{"compound": "an O vacancy with 2 N in place of 2 O beside it near the interface of SiO2 on the polar faces of GaN", "system": "0.7 Å into the amorphous SiO2 from interface 1, the Ga face, (0001), of GaN against SiO2", "method": "HSE06", "remark": "one site in one model; one charge is only metastable; the defect moves or rebonds away from this site; includes a wider rearrangement of the stack; this method missed its lab check", "Et − Ev (0/-1), GaN [eV]": 3.40, "Et − Ev (-1/-2), GaN [eV]": 3.86}
{"compound": "reaction Si2Cl6* → 2 SiCl3* on Si-terminated CoSi2(111) precovered with 2.7 Me-amd per nm²", "system": "1.49 nm² cell, Me-amd: N,N'-dimethylacetamidinate", "method": "rev-vdW-DF2", "remark": "the layer has a lower arrangement that the search missed; the barrier may be too low, as DFT didn't follow the whole path", "length of the breaking Si-Si bond at the TS [Å]": 3.69, "rigid-slab imaginary frequency at the first-order saddle point, given as a positive number [cm-1]": 23, "Bader charge on the adsorbate in the transition state (net) [e]": -1.20, "E_ZPE(TS) − E_ZPE(IS) [eV]": -0.08}
{"compound": "InAl3As4", "space_group": "P-43m", "system": "Ni on Al's site, an ordered alloy", "method": "r2SCAN", "remark": "this charge state isn't settled", "minimum Ni–As interatomic distance in charge state +1 [Å]": 2.35, "magnitude of the Ni displacement from its lattice site for defect charge +1 [Å]": 0.00}
{"compound": "aqueous F⁻ attack on the Si-H bond of SiH2(SiH3)-H, a cluster model of silicon, in the presence of NH4⁺", "system": "reactants plus 3 explicit H2O, preformed etchant complex conc. 1 M, associative mechanism", "method": "ωB97M-V/SMD//B3LYP-D4", "remark": "this method missed its lab check", "in vacuo electronic energy contribution to the free energy of activation at 25 °C [kJ mol⁻¹]": -9.6, "implicit-solvent correction to the activation free energy at 25 °C [kJ mol⁻¹]": 62.9, "ΔZPVE term in ΔG‡ (25 °C) [kJ mol⁻¹]": -3.9, "thermal enthalpy contribution to the Gibbs free energy of activation at 25 °C [kJ mol⁻¹]": 2.6, "−TΔ‡S (25 °C) [kJ mol⁻¹]": 40.0}
{"compound": "aqueous conversion of [Zr(C3H2O4)2(OH)(H2O)2]⁻ (pentagonal bipyramidal, singlet, ligand bound by 4 carboxyl O) to [Zr(C3H2O4)(C3H3O4)(OH)2]⁻ (octahedral, singlet, ligand bound by 4 carboxyl O, protonated at carboxyl O)", "system": "balanced by liquid water; ligand, in any protonation state: malonate", "method": "r2SCAN-D4/SMD//B3LYP-D4 with no outer waters", "remark": "not checked against measurements", "Gibbs energy change under standard-state conditions at 25 °C [kJ mol⁻¹]": 17.6}
{"compound": "low-k organosilicate glass (SiCOH) with a 1:1 CH3:Si ratio (Si22C22O33H66 supercell)", "system": "reaction Si-CH3 + H2S → Si-SH + CH4 of one molecule with one Si-CH3 bond, prior to cleavage of a single 1.85 Å Si–C bond chosen for a low-lying transition state, molecule next to it, target Si bearing 2 O and 2 C, departing C bearing 3 H and 1 Si at 111°, 111° and 113° to that bond", "method": "r2SCAN+rVV10", "remark": "the glass is a bond-switching model", "q_Bader(attacked Si) [e]": 3.04, "net atomic charge of the leaving C from Bader analysis [e]": -0.76, "Bader charge on the S atom of the molecule [e]": 0.06, "Bader charge on the transferred H atom [e]": -0.02}
{"compound": "wurtzite aluminium nitride", "space_group": "P63mc, hexagonal", "system": "Ta_Al, charge 0, spin 1, about C3v symmetry, nucleus: N with 4 Al at 1.92 to 1.97 Å and 1 Ta at 2.65 Å, 2.65 Å from the atom with the most spin", "method": "r2SCAN on HSE06 geometries", "remark": "in a test radical the isotropic part was over 25% off the all-electron value", "isotropic part of the nitrogen-14 hyperfine tensor [MHz]": 0.60, "dipolar hyperfine coupling T of ¹⁴N (A∥ = A_iso + 2T) [MHz]": -0.38}
{"compound": "a-InGaZnO (In:Ga:Zn = 4:1:1)", "system": "O atom (bonded to 4 In; to 2 In and 1 Ga without the defect; 1.91 Å from the defect) at an O vacancy with one H 3.5 Å away (charge -1; as H on metal; the missing O was bonded to 2 In and 1 Ga; the metals nearest to the vacant site are In at 1.7 Å, In at 1.8 Å, In at 2.1 Å, In at 3.0 Å and In at 3.6 Å)", "method": "r2SCAN", "remark": "not checked against measurements; a learned potential made the glass; it may ionize in a larger cell; metals trap two of the electrons, and in HSE06 such forms are almost never as stable as charge +1; without the cell's charged background, about 0.2 eV higher per unit of positive charge; with the core hole its sign may differ", "O 1s BE shift (initial state only) vs. mean O BE of the defect-free film [eV]": 0.01, "initial-state O 1s core-level shift (CLS) from the same atom's binding energy in the pristine structure [eV]": -0.01}
{"compound": "surface obtained by adding 2.2 Br atoms per nm² to bare Al(110)", "system": "recoil ejection of AlBr from the surface, 2.786 eV center-of-mass recoil of AlBr along the outward normal, with its Al atom 2.31 Å below the highest atom and 7 Al-Al bonds to the substrate, cell area 0.90 nm², T = 0 K, one trajectory", "method": "r2SCAN molecular dynamics", "kinetic energy of AlBr along the surface normal at t = 23.44 fs [eV]": 2.43, "kinetic energy of AlBr along the surface normal at t = 50.71 fs [eV]": 1.76, "kinetic energy of AlBr along the surface normal at t = 81.88 fs [eV]": 1.15, "kinetic energy of AlBr along the surface normal at t = 120.84 fs [eV]": 0.71, "kinetic energy of AlBr along the surface normal at t = 167.59 fs [eV]": 0.43, "kinetic energy of AlBr along the surface normal at t = 233.82 fs [eV]": 0.27}
{"compound": "C", "space_group": "Fd-3m", "system": "interstitial B, net spin 0 μB at charge -1 and 1 μB at charge -2, in a metastable form at charge -1", "method": "r2SCAN", "remark": "the same atoms are lower as another defect; one charge would lose its carrier to a band; such barriers missed their lab check, and real ones can be far lower", "classical electron trapping barrier from configuration-coordinate potential energy curves, defect charge -1 before capture [eV]": 0.07, "Marcus electron-capture barrier, q = -1 [eV]": 0.07}
{"compound": "orthorhombic titanium monosilicide (TiSi)", "space_group": "Pnma, orthorhombic", "system": "Be_Ti, chemical-potential range limited by precipitation of the pure elements or by vacancies forming spontaneously, without other compounds as competing phases", "method": "r2SCAN", "remark": "not checked against measurements", "defect formation energy of dissolved Be, Ti-rich chemical potentials, bulk Be reference [eV]": 3.45, "defect formation energy of dissolved Be, Si-rich chemical potentials, bulk Be reference [eV]": 1.84}
{"compound": "gas-phase formation of WH(CH3)5 and BH2CH3 from W(CH3)6 and BH3 via ligand exchange", "method": "ωB97X-D3(BJ) (ωB97X-V for some structures)", "molar activation entropy from infinitely separated reactants along the singlet reaction path at 1 bar and 298 K [J/(mol K)]": -145.0, "zero-point vibrational energy contribution to the enthalpy of activation from separated reactants along the singlet path [kJ mol⁻¹]": 7.8}
{"compound": "wurtzite zinc monoxide", "space_group": "P63mc, hexagonal", "system": "Na_Zn–V_O complex, charge state +1, C1 symmetry, close to Cs", "method": "RPBE at r2SCAN's lattice", "mean Na–O distance (defect Na to 3 O neighbours) [Å]": 2.178}
{"compound": "α-cristobalite SiO2(101) with 2.4 OSiMe3 and 2.4 OH per nm²", "system": "one impact of a neutral 25 eV Ar atom, incident along the normal, aimed at a point 0.1 Å from the highest Si atom, on a line that passes 0.87 Å from H 2.2 Å above the top and 1.28 Å from C 1.2 Å above the top, slab at 0 K, depths below the host's highest atom, negative above it", "method": "r2SCAN molecular dynamics", "remark": "one trajectory, not a mean", "projectile depth after 40.6 fs [Å]": -1.43, "projectile depth after 46.2 fs [Å]": -1.31, "projectile depth after 96.6 fs [Å]": -2.15, "projectile depth after 142.1 fs [Å]": -3.11, "projectile depth after 164.7 fs [Å]": -3.58, "projectile depth after 210.4 fs [Å]": -4.55}
{"compound": "reaction Rh(C2H4)2(acac)* → Rh(CH3C(O)CHC(CH2)O)(C2H4)2* + H* on Rh(111) precovered with 10.2 H per nm²", "system": "1.57 nm² cell, acac: acetylacetonate", "method": "rev-vdW-DF2", "remark": "this method missed its lab check on clean surfaces' barriers", "transition-state energy relative to the adsorbed reactant [eV]": 0.51, "transition-state destabilization relative to the clean surface, both energies referenced to the gas (positive = less stable) [eV]": 0.41}
{"compound": "amorphous InGaZnO4 (cooled at 3 K/ps)", "system": "O atom (bonded to 2 In and 2 Zn; 3.51 Å from the defect) at an O vacancy (charge 0; the missing O was bonded to 1 In, 1 Ga and 1 Zn; nearest metals Zn at 1.5 Å, In at 1.6 Å, Ga at 2.6 Å, Ga at 3.3 Å and In at 3.7 Å)", "method": "r2SCAN", "remark": "not checked against measurements; a learned potential made the glass; with the core hole its sign may differ", "O 1s BE shift (initial state only) vs. mean O BE of the defect-free film [eV]": 0.08, "initial-state O 1s core-level shift (CLS) from the same atom's binding energy in the pristine structure [eV]": -0.19}